Simulation summary

r2SCAN gives a Zn atom (bonded to 4 O; 3.88 Å from the defect) at an O vacancy (charge 0; the missing O was bonded to 1 Ga and 2 Zn; nearest metals Ga at 1.5 Å, Zn at 1.5 Å, Zn at 1.8 Å, Ga at 3.1 Å and Zn at 3.2 Å) in gallium zinc oxide (amorphous, 1 Ga per 5 Zn) (remark: not checked against measurements; a learned potential made the glass; with the core hole its sign may differ) an initial-state Zn 1s binding-energy shift (relative to its element's mean in the defect-free film) of -0.28 eV and an initial-state Zn 1s binding-energy shift (relative to the same atom without the defect) of 0.05 eV.
r2SCAN predicts that a Zn atom (bonded to 4 O; 2.37 Å from the defect) at interstitial H (charge -1; as a hydroxyl; nearest metals Zn at 2.4 Å, Zn at 2.7 Å, Zn at 2.7 Å, In at 2.8 Å and In at 2.9 Å) in indium zinc oxide (amorphous, 2 In per 1 Zn) (remark: not checked against measurements; a learned potential made the glass; it may ionize in a larger cell; metals trap two of the electrons, and in HSE06 such forms are almost never as stable as charge +1; includes a lasting rearrangement of the glass; without the cell's charged background, about 0.2 eV higher per unit of positive charge; with the core hole its sign may differ) has an initial-state Zn 1s binding-energy shift (relative to its element's mean in the defect-free film) of 0.26 eV and an initial-state Zn 1s binding-energy shift (relative to the same atom without the defect) of -0.37 eV.
r2SCAN predicts that a Zn atom (bonded to 4 O; 2.23 Å from the defect) at an O vacancy (charge +2; the missing O was bonded to 2 In, 1 Ga and 1 Zn; nearest metals Zn at 2.2 Å, In at 2.3 Å, In at 2.3 Å, Ga at 2.9 Å and Ga at 3.2 Å) in amorphous InGaZnO_x (In/Ga/Zn molar ratio 1/3/2) (remark: not checked against measurements; a learned potential made the glass; without the cell's charged background, about 0.2 eV higher per unit of positive charge; with the core hole its sign may differ) has an initial-state Zn 1s binding-energy shift (relative to its element's mean in the defect-free film) of 0.49 eV and an initial-state Zn 1s binding-energy shift (relative to the same atom without the defect) of 0.35 eV.
r2SCAN gives a Zn atom (bonded to 4 O; 3.58 Å from the defect) at interstitial H (charge -1; as H on metal; nearest metals Zn at 1.6 Å, Ga at 2.9 Å, Zn at 3.0 Å, Zn at 3.2 Å and Ga at 3.4 Å) in gallium zinc oxide (amorphous, 1 Ga per 2 Zn) (remark: not checked against measurements; a learned potential made the glass; usually not the lowest form at this charge; without the cell's charged background, about 0.2 eV higher per unit of positive charge; with the core hole its sign may differ) an initial-state Zn 1s binding-energy shift (relative to its element's mean in the defect-free film) of 0.21 eV and an initial-state Zn 1s binding-energy shift (relative to the same atom without the defect) of -0.05 eV.
r2SCAN predicts that a Zn atom (bonded to 5 O and 1 H; to 6 O without the defect; 2.17 Å from the defect) at interstitial H (charge -1; as H on metal; nearest metals Ga at 1.5 Å, Zn at 2.2 Å, Ga at 2.7 Å, Ga at 3.0 Å and Ga at 3.3 Å) in gallium zinc oxide (amorphous, 5 Ga per 1 Zn) (remark: not checked against measurements; a learned potential made the glass; usually not the lowest form at this charge; includes a lasting rearrangement of the glass; without the cell's charged background, about 0.2 eV higher per unit of positive charge; with the core hole its sign may differ) has an initial-state Zn 1s binding-energy shift (relative to its element's mean in the defect-free film) of 0.11 eV and an initial-state Zn 1s binding-energy shift (relative to the same atom without the defect) of 0.57 eV.
r2SCAN predicts that a Zn atom (bonded to 5 O; to 4 O without the defect; 2.54 Å from the defect) at interstitial H (charge -1; as a hydroxyl; nearest metals Zn at 2.2 Å, In at 2.5 Å, Zn at 2.5 Å, Zn at 2.6 Å and Zn at 2.7 Å) in indium zinc oxide (amorphous, 1 In per 2 Zn) (remark: not checked against measurements; a learned potential made the glass; it may ionize in a larger cell; metals trap two of the electrons, and in HSE06 such forms are almost never as stable as charge +1; includes a lasting rearrangement of the glass; without the cell's charged background, about 0.2 eV higher per unit of positive charge; with the core hole its sign may differ) has an initial-state Zn 1s binding-energy shift (relative to its element's mean in the defect-free film) of -0.50 eV and an initial-state Zn 1s binding-energy shift (relative to the same atom without the defect) of -0.48 eV.
r2SCAN predicts that a Zn atom (bonded to 4 O; to 3 O without the defect; 3.34 Å from the defect) at an O vacancy (charge +2; the missing O was bonded to 4 Zn; nearest metals Zn at 2.3 Å, Zn at 2.4 Å, Zn at 2.4 Å, Zn at 3.3 Å and Zn at 3.4 Å) in a-InGaZnO4 (remark: not checked against measurements; a learned potential made the glass; without the cell's charged background, about 0.2 eV higher per unit of positive charge; with the core hole its sign may differ) has an initial-state Zn 1s binding-energy shift (relative to its element's mean in the defect-free film) of 0.98 eV and an initial-state Zn 1s binding-energy shift (relative to the same atom without the defect) of 0.17 eV.
r2SCAN predicts that a Zn atom (neighbours O at 1.93, 1.96 and 2.05 Å; H at 1.64 Å; nearest metal In at 2.91 Å; 1.64 Å from the defect) at an O vacancy holding two H (charge 0; as two H on metals; the missing O was bonded to 3 In and 1 Zn; nearest metals In at 2.0 Å, Zn at 2.1 Å, In at 2.2 Å, In at 2.3 Å and Zn at 3.6 Å) in amorphous In-Ga-Zn oxide (In:Ga:Zn = 2:1:2) (remark: not checked against measurements; a learned potential made the glass; with the core hole its sign may differ) has an initial-state Zn 1s binding-energy shift (relative to its element's mean in the defect-free film) of 0.66 eV and an initial-state Zn 1s binding-energy shift (relative to the same atom without the defect) of 0.49 eV.
r2SCAN gives a Zn atom (bonded to 4 O; 3.63 Å from the defect) at interstitial H (charge +1; as a hydroxyl; nearest metals Zn at 2.4 Å, Zn at 2.5 Å, In at 2.6 Å, In at 2.9 Å and Zn at 2.9 Å) in indium zinc oxide (amorphous, 1 In per 3 Zn) (remark: not checked against measurements; a learned potential made the glass; includes a lasting rearrangement of the glass; without the cell's charged background, about 0.2 eV higher per unit of positive charge; with the core hole its sign may differ) an initial-state Zn 1s binding-energy shift (relative to its element's mean in the defect-free film) of -0.12 eV and an initial-state Zn 1s binding-energy shift (relative to the same atom without the defect) of 0.20 eV.
r2SCAN gives a Zn atom (bonded to 4 O; 3.90 Å from the defect) at an O vacancy (charge +2; the missing O was bonded to 1 Ga and 2 Zn; nearest metals Zn at 1.8 Å, Ga at 2.4 Å, Zn at 2.5 Å, Zn at 2.7 Å and Ga at 2.8 Å) in amorphous In-Ga-Zn oxide (In:Ga:Zn = 1:3:6) (remark: not checked against measurements; a learned potential made the glass; includes a lasting rearrangement of the glass; without the cell's charged background, about 0.2 eV higher per unit of positive charge; with the core hole its sign may differ) an initial-state Zn 1s binding-energy shift (relative to its element's mean in the defect-free film) of -0.16 eV and an initial-state Zn 1s binding-energy shift (relative to the same atom without the defect) of -0.13 eV.
r2SCAN gives a Zn atom (with a share of the trapped electrons; neighbours O at 1.92 and 2.06 Å; nearest metal Zn at 2.42 Å; 1.62 Å from the defect) at an O vacancy (charge 0; the missing O was bonded to 2 Ga and 2 Zn; nearest metals Zn at 1.6 Å, Zn at 1.6 Å, Ga at 1.9 Å, Ga at 2.5 Å and Ga at 3.5 Å) in amorphous Ga-Zn oxide (Ga:Zn = 2:1) (remark: not checked against measurements; a learned potential made the glass; with the core hole its sign may differ) an initial-state Zn 1s binding-energy shift (relative to its element's mean in the defect-free film) of 1.55 eV and an initial-state Zn 1s binding-energy shift (relative to the same atom without the defect) of 0.72 eV.
r2SCAN gives a Zn atom (bonded to 5 O; 2.87 Å from the defect) at an O vacancy holding two H (charge +2; as one H on metal and a hydroxyl; the missing O was bonded to 2 Ga and 1 Zn; nearest metals Ga at 1.6 Å, Zn at 2.7 Å, Ga at 2.8 Å, Ga at 2.8 Å and Ga at 3.1 Å) in amorphous InGaZnO_x (In/Ga/Zn molar ratio 1/2/1) (remark: not checked against measurements; a learned potential made the glass; without the cell's charged background, about 0.2 eV higher per unit of positive charge; with the core hole its sign may differ) an initial-state Zn 1s binding-energy shift (relative to its element's mean in the defect-free film) of -0.11 eV and an initial-state Zn 1s binding-energy shift (relative to the same atom without the defect) of 0.01 eV.
r2SCAN predicts that a Zn atom (bonded to 4 O; 3.51 Å from the defect) at interstitial H (charge +1; as a hydroxyl; nearest metals Zn at 2.3 Å, Zn at 2.4 Å, Zn at 2.5 Å, Zn at 2.5 Å and Zn at 2.8 Å) in indium zinc oxide (amorphous, 1 In per 5 Zn) (remark: not checked against measurements; a learned potential made the glass; without the cell's charged background, about 0.2 eV higher per unit of positive charge; with the core hole its sign may differ) has an initial-state Zn 1s binding-energy shift (relative to its element's mean in the defect-free film) of 0.34 eV and an initial-state Zn 1s binding-energy shift (relative to the same atom without the defect) of 0.15 eV.
r2SCAN predicts that a Zn atom (neighbours O at 1.92, 1.98, 2.01 and 2.02 Å; nearest metal Zn at 2.85 Å) in amorphous InGaZnO_x (In/Ga/Zn molar ratio 3/1/1) (defect-free, quenched sample 5) (remark: not checked against measurements; a learned potential made the glass) has an initial-state Zn 1s binding-energy shift (relative to its element's mean in the defect-free film) of 0.10 eV.
r2SCAN gives a Zn atom (bonded to 4 O; 3.90 Å from the defect) at two interstitial H from a split H2 (charge 0; as one H on metal and a hydroxyl; the metals nearest to either H are Zn at 1.7 Å, Zn at 1.8 Å, Zn at 2.2 Å, In at 2.6 Å and In at 2.8 Å) in amorphous InGaZnO_x (In/Ga/Zn molar ratio 2/1/3) (remark: not checked against measurements; a learned potential made the glass; with the core hole its sign may differ) an initial-state Zn 1s binding-energy shift (relative to its element's mean in the defect-free film) of 0.18 eV and an initial-state Zn 1s binding-energy shift (relative to the same atom without the defect) of 0.04 eV.
r2SCAN predicts that a Zn atom (bonded to 5 O; to 4 O without the defect; 2.44 Å from the defect) at interstitial H (charge +1; as a hydroxyl; nearest metals Ga at 2.4 Å, Zn at 2.4 Å, Ga at 3.0 Å, Zn at 3.1 Å and Zn at 3.5 Å) in gallium zinc oxide (amorphous, 1 Ga per 1 Zn) (remark: not checked against measurements; a learned potential made the glass; without the cell's charged background, about 0.2 eV higher per unit of positive charge; with the core hole its sign may differ) has an initial-state Zn 1s binding-energy shift (relative to its element's mean in the defect-free film) of -0.23 eV and an initial-state Zn 1s binding-energy shift (relative to the same atom without the defect) of 0.00 eV.